A Zn atom (bonded to 3 O and 1 H; to 4 O without the defect; 1.72 Å from the defect) at an O vacancy holding one H (charge +1; as H on metal; the missing O was bonded to 1 In and 3 Zn; nearest metals Zn at 1.9 Å, Zn at 1.9 Å, In at 2.4 Å, Zn at 2.8 Å and In at 3.0 Å) in amorphous In-Zn-O with In:Zn = 1:2 was studied in DFT (r2SCAN) (remark: not checked against measurements; a learned potential made the glass; includes a lasting rearrangement of the glass; without the cell's charged background, about 0.2 eV higher per unit of positive charge; with the core hole its sign may differ), where its Zn 1s binding energy shift in the initial-state approximation, relative to the Zn mean in the pristine film equals 0.66 eV and its initial-state Zn 1s core-level shift (CLS) from the same atom's binding energy in the pristine structure equals 0.39 eV.
N2H4* dissociation into NH2NH* + H* on the Rh(211) surface at an acac coverage of 1.7 nm⁻² (1.78 nm² cell, acac: acetylacetonate) was studied in r2SCAN+rVV10//rev-vdW-DF2 (remark: the same calculation in rev-vdW-DF2 missed its lab check on clean surfaces' barriers; the slab's lower magnetic state isn't used), where its energy barrier for the surface reaction from the adsorbed initial state equals 0.91 eV and its reverse activation barrier from the separately adsorbed products equals 1.12 eV.
Within rev-vdW-DF2 on r2SCAN+rVV10 geometries, the reaction Si-O + HCl → Si-Cl + H-O of one molecule with one Si-O bond in low-density amorphous form of SiO2 (representative scissile bond of 1.62 Å, attacked Si center 4-fold coordinated by O, departing O 2-fold by Si with a bond angle of 129°) (remark: the same calculation in r2SCAN+rVV10 missed its lab check on reaction energies; the glass is a bond-switching model) is found to have a reaction energy ΔE referenced to the isolated molecule and the bare glass, negative if favorable of 0.95 eV.
Within r2SCAN on HSE06 geometries, the Ti–N complex (Ti_Hf–N_O) in baddeleyite-type HfO2 (charge 0, spin 1/2, on the O site with 3 Hf at a mean 2.08 Å, about C1 symmetry, nucleus: Hf with 6 O at 2.04 to 2.24 Å and 1 N at 2.16 Å, 2.16 Å from the atom with the most spin) (remark: this charge is never the stable one) is found to have a site spin magnetisation (Voronoi-cell integration) of 0.002 electrons.